Computed values

DFT-r2SCAN gives Fe₄Si₂Zr in Pnnm, No. 58 a volume per atom of 13.4 Å³/atom. DFT-r2SCAN gives Hf₂SZr in R3m, No. 160 a volume per atom of 20.5 Å³/atom. r²SCAN+rVV10 gives Cs₂MoO₂S₂ in C2/c, No. 15 a volume per atom of 27.5 Å³/atom. DFT-r2SCAN gives La₂MgNi₃ in P6₃/mmc, No. 194 a volume per atom of 18.4 Å³/atom.